With DFT (LDA), we obtain for the (110) surface of CaCuAs (No. 109) (7.2 Å film) an ionization potential (IP) of 4.24 eV.